Compound & System & Method & Remark & Result \\
\hline
H loss from CH$_3$CH* to give CH$_2$CH* and H* on the Si-terminated (210) facet of HfSi (axis convention b < c < a) & - & RPBE//rev-vdW-DF2 & not checked against measurements & reaction energy (each species adsorbed separately) 0.48 eV \\
reaction Ti(CH3)2Cp2* → Ti(CH3)2(Cp)* + (Cp)* on N/Ti-terminated TiN(100) & - & RPBE//rev-vdW-DF2 & this method puts whole depositions too far uphill & reaction energy (each species adsorbed separately) -0.09 eV \\
Co(tmeda)Cl$_2$* + H* → Co(tmeda)Cl* + HCl* on Co(0001) & tmeda: tetramethylethylenediamine & r2SCAN+rVV10//rev-vdW-DF2 & this method puts whole depositions too far uphill; a bond is so stretched that an adsorbate may be little more than its pieces; a pose with a barely broken bond is lower & reaction energy (each species adsorbed separately) 2.24 eV \\
Cp–SiH$_3$ bond breaking, cyclo[CH(SiH$_3$)CHCHCHCH]* → (Cp)* + SiH$_3$*, on Ni/Si-terminated NiSi (010) (lattice parameters b < a < c) & - & rev-vdW-DF2 & not checked against measurements; a pose with a barely broken bond is lower & reaction energy (each species adsorbed separately) 0.00 eV \\
reaction Hf(CH3O)(MeCp)2(NH2)* → Hf(CH3O)(MeCp)2* + NH2* on Hf/N-terminated HfN(100) & - & rev-vdW-DF2 & this method puts whole depositions too far uphill & reaction energy (each species adsorbed separately) 0.52 eV \\
GeSe$_2$ with an amorphous structure & reaction Se-Se + H2 → Se-H + H-Se of one molecule with one Se-Se bond, d(Se–Se) = 2.35 Å for a single typical bond, attacked Se: 1 Se, 1 Ge, leaving Se: 1 Se, 1 Ge, 94° to the bond & rev-vdW-DF2 on r2SCAN+rVV10 geometries & the same calculation in r2SCAN+rVV10 missed its lab check on reaction energies; a learned potential made the glass & reaction energy (from the free gas and the empty glass, negative if favourable) 0.00 eV \\
the reaction HI* → H* + I* on Mo(110) precovered with 1.1 PhMe per nm² & 1.75 nm² cell & RPBE//rev-vdW-DF2 & not checked against measurements & reaction energy (each species adsorbed separately) -2.46 eV \\
amorphous Al2O3 with 7.2 OH per nm² & etch step *Al + *OH + HF(g) → *Al-F + H2O(g) (HF turning OH into H2O), 1.11 nm² cell & r2SCAN+rVV10 & not checked against measurements; one patch of a glass that a learned potential made; the surface is metastable, as it has a lower form & reaction energy (from the separated reactants to the separated products, at the best site found) -0.73 eV \\
bond-breaking step that turns adsorbed CH$_3$ into adsorbed CH$_2$ plus hydrogen adatom on Al/Ru-terminated RuAl(110) & - & r2SCAN+rVV10//rev-vdW-DF2 & not checked against measurements; the slab's lower magnetic state isn't used & reaction energy (each species adsorbed separately) -0.37 eV \\
cyclo[C(O)CCH$_2$CHCHCCHCH](ads) + O(ads) → cyclo[C(O)CCHCHCHCCHCH](ads) + OH(ads) on Rh(100) & - & rev-vdW-DF2 & not checked against measurements & reaction energy (each species adsorbed separately) -0.08 eV \\
cyclo[CH$_2$CH$_2$CH$_2$CHCH]* → cyclo[CH$_2$CH$_2$CHCHCH]* + H* on the Si/Ti-terminated C54-TiSi$_2$(131) surface (axes a < b < c) & - & optB88-vdW//rev-vdW-DF2 & not checked against measurements & reaction energy (each species adsorbed separately) 0.28 eV \\
splitting of SiIOH* into OH* and SiI* on the Mo$_5$Si$_3$(110) surface with silicon as the outermost layer & - & RPBE//rev-vdW-DF2 & not checked against measurements & reaction energy (each species adsorbed separately) 0.18 eV \\